Nb$_{2}$SSe$_{3}$ in P$\bar{6}$m2
functional: DFT (LDA)
remark: doubtful
DOS within ~0.4 eV of E$_{F}$: 0.718 states/eV per atom